Simulation summary

At the r²SCAN level, an O atom (bonded to 1 Ga and 2 Zn; 2.55 Å from the defect) at interstitial H (charge -1; as H on metal; nearest metals Zn at 1.6 Å, Zn at 2.0 Å, Zn at 2.6 Å, Ga at 3.1 Å and Ga at 3.2 Å) in low-density amorphous InGaZnO4 (5.53 g/cm³) (remark: not checked against measurements; a learned potential made the glass; usually not the lowest form at this charge; without the cell's charged background, about 0.2 eV higher per unit of positive charge; with the core hole its sign may differ) shows an initial-state chemical shift of the O 1s binding energy from its mean in the defect-free film of -0.97 eV and an initial-state ΔBE(O 1s) vs. the same atom without the defect of -0.16 eV.